At the r2SCAN meta-GGA level, Ba₂GeSi₂Zn in Fmmm, No. 69 shows a formation energy from the elements of -0.53 eV/atom.
At the r2SCAN meta-GGA level, O₇Sr₂Ta₂ in Cmcm, No. 63 shows a formation energy from the elements of -3.33 eV/atom.
According to r²SCAN+U, sarcopside Fe3(PO4)2 in P21/c has a formation energy from the elements of -2.16 eV/atom.
According to r²SCAN+U, Fe5Cr(PO4)6 in C2/m has a formation energy from the elements of -2.24 eV/atom.
At the r2SCAN meta-GGA level, Ga₅Ho₃O₁₂ garnet shows a formation energy from the elements of -2.85 eV/atom.
At the r2SCAN meta-GGA level, B₂Rb₂Se₇ in C2/c, No. 15 shows a formation energy from the elements of -0.62 eV/atom.
At the r²SCAN+rVV10 level, C₆H₆O₈N₄ in P1̄, No. 2 shows a formation energy from the elements of -0.31 eV/atom.
According to r2SCAN meta-GGA, B₂CaLaPt₈ in P6/mmm, No. 191 has a formation energy from the elements of -0.85 eV/atom.
According to r2SCAN meta-GGA, Cd₂P₃SbSi₂ in C2, No. 5 has a formation energy from the elements of -0.18 eV/atom.
According to r2SCAN meta-GGA, Cu₂KSb₂ in C2/m, No. 12 has a formation energy from the elements of -0.23 eV/atom.
According to r2SCAN meta-GGA, Mn₃NiZr₂ in R3̄m, No. 166 has a formation energy from the elements of -0.25 eV/atom.
According to r²SCAN+rVV10, Cu2CdSnTeSe3 in Cm has a formation energy from the elements of -0.38 eV/atom.
At the r2SCAN meta-GGA level, InGaAl2O6 in C2/c shows a formation energy from the elements of -2.54 eV/atom.
According to r2SCAN meta-GGA, AgLa₅S₈ in I4̄, No. 82 has a formation energy from the elements of -2.24 eV/atom.
According to r²SCANh, Ba₂CuO₆Te in I4/mmm, No. 139 has a formation energy from the elements of -2.02 eV/atom.
According to r2SCAN meta-GGA, CoMn₅ in Cmmm, No. 65 has a formation energy from the elements of -0.06 eV/atom.
According to r2SCAN meta-GGA, CoGa₂Sm₃ in Pnma, No. 62 has a formation energy from the elements of -0.47 eV/atom.
According to r2SCAN meta-GGA, Al₅IrZr in P4/mmm, No. 123 has a formation energy from the elements of -0.69 eV/atom.
According to r²SCAN+rVV10, kagome Fe₃Sn₂ has a formation energy from the elements of 0.04 eV/atom.
At the r²SCAN+rVV10 level, AgInTe₄Zn₂ in I4̄2m, No. 121 shows a formation energy from the elements of -0.42 eV/atom.
According to r2SCAN meta-GGA, GdCo4Sn6 in I-42m has a formation energy from the elements of -0.12 eV/atom.
At the r2SCAN meta-GGA level, zinc-blende AlAs in F-43m shows a formation energy from the elements of -0.63 eV/atom. Experimentally, it has a formation enthalpy of -116.32 kJ/mol, or -0.60279 eV/atom (298.15 K).
According to r²SCAN+rVV10, Ag₂HgS₃SiTe in Cm, No. 8 has a formation energy from the elements of -0.32 eV/atom.
According to r²SCANh, Ca4ZnO5 in I4 has a formation energy from the elements of -2.84 eV/atom.